* RbAuTe (P6_3/mmc, hexagonal), Ba-for-Rb substitution (Ba_Rb), 1/8 substitution: LDA (remark: doubtful: it includes the strain energy of another functional's geometry) ΔE_sub -0.71 eV